Calculations on the reaction EtOH → OEt* + H* (by O-H scission, opening one of the surface's Si-Si bonds; EtOH = ethanol) on Si(100)-(2×1):H with one H per dimer atom (1.18 nm² periodic slab model) with HSE06-D3(BJ)//r2SCAN+rVV10 (remark: not checked against measurements) yield a reaction energy to the adsorbed products, relative to the separated reactants of -0.84 eV. With HSE06 on r2SCAN geometries, we obtain for an O atom (bonded to 2 In and 2 Zn at 1.92 to 2.16 Å) in a-In–Ga–Zn–O with cation ratio In:Ga:Zn = 1:1:2 (pristine structure from quench run 4) (remark: such values missed their lab check; a learned potential made the glass) a NQCC C_Q for ¹⁷O of 2.31 MHz. Calculations on the ligand transfer O* + Hhfac → O-H* + hfac*, which hands hfac to a top Ni atom (originally bonded to 5 O) on clean NiO(100) (in-plane supercell area: 1.38 nm2) with r2SCAN+rVV10 yield a zero-point vibrational energy correction to the adsorption energy before reaction of -0.01 eV and a zero-point energy correction to the reaction energy, from separated reactants to product of -0.03 eV. Calculations on a Zn atom (bonded to 4 O; 3.89 Å from the defect) at an O vacancy holding one H (charge +1; as H on metal; the missing O was bonded to 2 In and 1 Zn; nearest metals In at 1.9 Å, Zn at 2.3 Å, In at 2.6 Å, Ga at 2.9 Å and Ga at 3.3 Å) in a-In–Ga–Zn–O with cation ratio In:Ga:Zn = 3:2:1 with HSE06 on r2SCAN geometries (remark: such values missed their lab check; a learned potential made the glass; includes a lasting rearrangement of the glass) yield a ⁶⁷Zn C_Q of 23.8 MHz. With rev-vdW-DF2//r2SCAN+rVV10, we obtain for the etch step *TiBr + HBr(g) → *TiBr-Br + H (on 1 O) (HBr splitting its H-Br bond; once the site has reacted with 1 HBr) on clean rutile TiO$_{2}$(110) surface (in-plane supercell area: 1.15 nm2) (remark: not checked against measurements; other bonds change too; sensitive to the slab's thickness; the product isn't quite the equation's) a reaction energy referenced to the separated reactants of -0.37 eV. Calculations on a Ga atom (bonded to 4 O; 2.50 Å from the defect) at an O vacancy (charge 0; the missing O was bonded to 1 In and 2 Ga; nearest metals Ga at 1.5 Å, In at 1.7 Å, Ga at 2.5 Å, Zn at 3.3 Å and In at 3.4 Å) in InGaZnO$_{4}$ in a low-density amorphous state at 5.53 g/cm³ with DFT (r2SCAN) (remark: such values missed their lab check; a learned potential made the glass) yield a ⁷¹Ga QCC (C_Q) of -22.5 MHz and an electric field gradient asymmetry parameter of 0.73. With ωB97X-D3(BJ), we obtain for the reactant complex of the gas-phase reaction MoH2Cp2 + SiH3OSiOSiH3 → MoH(SiH(OSiH3)2)Cp2 (singlet; second reactant: a molecular model of a twofold Si, which is a silylene; surface modeled: silica) a scissile Mo–H bond distance of 1.69 Å, a molybdenum-hydrogen bond order from Mayer analysis for the bond that the reaction breaks of 0.69, a Mo-Si internuclear distance for the bond formed in going from reactants to products of 3.29 Å, a Mo-Si MBO (bond formed on reaction) of 0.26, a Si-H internuclear distance for the bond formed in going from reactants to products of 2.05 Å and a Si-H MBO (bond formed on reaction) of 0.18. Calculations on Rh solute in NiAl (space group Pm$\bar{3}$m, no. 221) (chemical potentials bounded by the elemental phases or spontaneous vacancy formation, competing compounds not considered) with DFT (r2SCAN) (remark: this method missed its lab check) yield an equilibrium activation energy for diffusion by the Ni vacancy mechanism, relative to its most stable site (Ni-rich limit) of 4.21 eV and an equilibrium activation energy Q for diffusion via Ni vacancies in the Al-rich limit, measured from its lowest-energy site of 3.15 eV. Calculations on the reaction HfCp2Me2 → Hf(C5H5)2Me* + Me* (HfCp2Me2 = bis(cyclopentadienyl)dimethylhafnium) at a full inhibitor layer of trimethoxy(propyl)silane (bound by Si(nPr)(OMe)3 → SiC5H13O2* + CH2O* + ½ H2; 2.0 per nm²) on clean W(110) (10 Pa gas pressure, 1.48 nm² cell) with transition-state theory on rev-vdW-DF2//r2SCAN+rVV10 (remark: not checked against measurements; a product has no bond to the surface, and might desorb; an unconfirmed saddle; the inhibitors move aside, over an unknown barrier; the product can fall back, so it assumes a further step that takes 1 s; with estimated vibrations) yield a log10(r$_{net}$ / s⁻¹) per site at 150 °C, competing reactions neglected of -15.5, a log10(r$_{net}$ / s⁻¹) per site at 250 °C, competing reactions neglected of -15.3 and a log10(r$_{net}$ / s⁻¹) per site at 350 °C, competing reactions neglected of -15.4. Calculations on the reaction Mo(CO)6 → Mo(CO)5* + CO at a full inhibitor layer of HCOOH (bound by HCOOH + OH* → CHO2* + H2O; 4.1 per nm²) on amorphous SiO$_{2}$ film surface with an areal OH density of 4.1/nm² (10 Pa gas pressure, 1.45 nm² cell) with transition-state theory on r2SCAN+rVV10 (remark: not checked against measurements; an unconfirmed saddle; one patch of a glass that a learned potential made; the slab has a lower form; with estimated vibrations) yield a base-10 logarithm of the Arrhenius A factor for reaction from the adsorbed precursor state in s⁻¹ at 250 °C of 12.9 and a lg(k/s⁻¹) for the reaction starting from the adsorbed state, 250 °C of -0.9. Calculations on an O atom (bonded to 4 In at 2.07 to 2.25 Å) in In$_{2}$O$_{3}$ with an amorphous structure (pristine structure from quench run 2) with DFT (r2SCAN) (remark: such values missed their lab check; a learned potential made the glass) yield a NQCC C_Q for ¹⁷O of 3.07 MHz and an electric field gradient asymmetry parameter of 0.60. As measured, LiZn (Fd-3m) has a = 6.21 Å (NaTl type). Calculations on NaTl-type LiZn with RPBE yield a unit cell dimension a of 6.2665 Å. With LAK + Boltzmann transport with a constant relaxation time, we obtain for Os3Sn7 (space group Im-3m) (r2SCAN structure) (remark: the same calculation in r2SCAN missed its lab check on Hall coefficients for a constant mean free path) an ordinary R$_{H}$ at 295 K (low-field limit, negative if electron-like) of 10.3 ×10⁻¹⁰ m³/C. Calculations on the dissociation step *RuO(C$_{6}$H$_{6}$) → *RuO + *C$_{6}$H$_{6}$ on the (10$\bar{1}$1) facet of Ru with RPBE//rev-vdW-DF2 (remark: close to its periodic image, so may depend on the cell's size) yield a transition-state energy relative to the adsorbed reactant of 0.35 eV. With transition-state theory on r2SCAN+rVV10, we obtain for the reaction SiH4(g) → SiH3* + H* (dissociative adsorption) at the two atoms of one dimer (bare Si and bare Si) on clean Si(001)-2×1 with one Ga atom at the nearest top-layer site of the same type, not bonded to the site (2.36 nm² simulation cell) (remark: this method missed its lab check on barriers) a base-10 logarithm of the rate constant (s⁻¹) at 800 °C, with the adsorbed state as the initial state of 10.6 and a base-10 logarithm of the rate constant (s⁻¹) at 1000 °C, with the adsorbed state as the initial state of 10.9. With PBE0-D3(BJ)//ωB97X-D3(BJ), we obtain for the gas-phase dissociation Hf(NMe2)2(OiPr) → Hf(NMe2)2 + OiPr (remark: not checked against measurements) a BDE at 0 K of 5.01 eV. With PBEsol + Landauer transport, we obtain for Si at the Σ3 (111)[1-10] symmetric tilt grain boundary (coherent twin) in fcc Ir (substituting for Ir, 1.3 solute atoms per nm²) (remark: the same calculation in r2SCAN missed its lab check on pure metals' clean boundaries; may not be converged) a RA_doped − RA_clean of 0.106 fΩ m², an area-specific resistance of 0.202 fΩ m², an electron reflection coefficient R (mean) of 27.9 % and a specific Landauer conductance (per unit area) of 1.380 ×10¹⁵ S/m². Calculations on a Hf atom (in Cl3Hf; bonded to 3 Cl, and to 3 O of the surface) of the adsorbed product of the step O-H* + HfCl4 → O-HfCl3* + HCl on hydroxylated (0001) surface of hexagonal La$_{2}$O$_{3}$ with 10.0 OH groups per nm² (adsorbate coverage of 0.83 per nm²) with r2SCAN on r2SCAN+rVV10 geometries (remark: one of several forms of this termination; the surface is metastable, as it has a lower form; the product may have lower forms; a little less sure, as it converged slowly) yield a final-state partial charge on Hf from Bader analysis, including the charge of the core hole of 2.59 e and a core-hole-induced increase in the adsorbate's Bader electron count (overestimates CT) of 0.49. With LAK on r2SCAN geometries, we obtain for 3C-SiC (F-43m) with Al on 1.56% of the Si sites (7.6×10²⁰ cm⁻³) (periodic array of neutral dopants, at the undoped r2SCAN lattice, no spin-orbit coupling) (remark: the same calculation in HSE06 missed its lab check) a calculated band-gap change ΔE$_{g}$ for jellium hole doping of the pure host to the same carrier concentration of 0.021 eV, an optical mass m$_{opt}$ with the acceptors replaced by host atoms and jellium at the same hole count of 0.693 m_e and an unscreened plasmon energy of the undoped host at matched hole density in a homogeneous neutralizing background of 1.23 eV. Calculations on the gas-phase reaction Rh(Me-amd)(C2H4)2 + NH3 → Rh(NH2)(C2H4)2 + HMe-amd (Me-amd: N,N'-dimethylacetamidinato) with PBE0-D3(BJ) yield a magnitude of the imaginary vibrational frequency at the first-order saddle point of 1056 1/cm, a N-H distance of the breaking bond at the TS of 1.289 Å, a Rh-N distance of the breaking bond at the TS of 3.199 Å, a TS N-H bond distance (bond being made) of 1.266 Å and a TS Rh-N bond distance (bond being made) of 2.068 Å. With r2SCAN+rVV10, we obtain for a Cl atom (bonded to Al of the surface) of reacted GeCl4 (split into Cl3Ge (on Al and O) and Cl (on Al)) on clean α-Al$_{2}$O$_{3}$(0001) (adsorbate coverage of 0.73 per nm²) (remark: other products may be lower) a chlorine–aluminum bond distance to the surface of 2.14 Å and a height z (z = 0 at the top heavy atom of the adsorbate-free surface) of 2.6 Å. With PBEsol on rescaled r2SCAN geometries, we obtain for one hydrogen atom introduced into the amorphous Ti$_{60}$Ni$_{40}$ structure (average over simulation cells, lowest-energy site half occupied, in equilibrium with H$_{2}$ treated as an ideal gas) (remark: the same calculation in r2SCAN missed its lab check on diffusion barriers; a learned potential made the glass) a log₁₀(P$_{gas}$/1 bar) at T = 25 °C of -21.9, a log₁₀(P$_{gas}$/1 bar) at T = 100 °C of -16.1 and a log₁₀(P$_{gas}$/1 bar) at T = 400 °C of -5.7. With DFT (LDA), we obtain for wurtzite-type Al$_{0.75}$Sc$_{0.25}$N doped with zinc on 4.17% of the cation sites and oxygen on 4.17% of the anion sites (σ = 0, single SQS configuration, Al$_{34}$Sc$_{12}$Zn$_{2}$N$_{46}$O$_{2}$) a √(C$_{33}$^D/ρ) of 8.95 km s⁻¹. With binary-encounter-Bethe (BEB) theory on Hartree-Fock orbitals with an ωB97M-V threshold, we obtain for gaseous SiH2=NH (name: silanimine) (remark: not checked against measurements) an electron collisional ionisation rate coefficient in a Maxwellian plasma with kT_e = 2 eV of 2e-16 m³/s, an electron collisional ionisation rate coefficient in a Maxwellian plasma with kT_e = 3 eV of 1.5e-15 m³/s, an electron collisional ionisation rate coefficient in a Maxwellian plasma with kT_e = 5 eV of 9.5e-15 m³/s and an electron collisional ionisation rate coefficient in a Maxwellian plasma with kT_e = 10 eV of 4.7e-14 m³/s.